Computed values

interstitial H in a stack of amorphous HfO2 sandwiched between Ti3AlC(001) electrodes, N = 7.2×10¹³ cm⁻², inside the electrode at 4.0 Å from interface 1 | r2SCAN (remark: one site in one model) | length of the H atom's shortest bond, to Ti: 1.96 Å | Bader charge of the H atom: -0.91 e